DFT results

Q: What does PET-MAD corrected by r2SCAN, by classical dynamics at 300 K give for α-quartz-type BPO₄?
A: The linear thermal expansion coefficient at 300 K from molecular dynamics with a DFT-corrected potential is 10.3 ppm/K.

Task: estimate the PET-MAD corrected by r2SCAN, by classical dynamics at 300 K result for pyrochlore TlTaO₃ (temperature: 1200).
Answer: linear thermal expansion coefficient at 300 K from molecular dynamics with a DFT-corrected potential 8.1 ppm/K

Q: What does PET-MAD corrected by r2SCAN, by classical dynamics at 300 K give for LiInSi₂O₆ clinopyroxene?
A: The linear thermal expansion coefficient at 300 K from molecular dynamics with a DFT-corrected potential is 8.2 ppm/K.

Task: estimate the PET-MAD corrected by r2SCAN, by classical dynamics at 300 K result for CsAlTiO4 in F-43m (temperature: 1200).
Answer: linear thermal expansion coefficient at 300 K from molecular dynamics with a DFT-corrected potential -2.4 ppm/K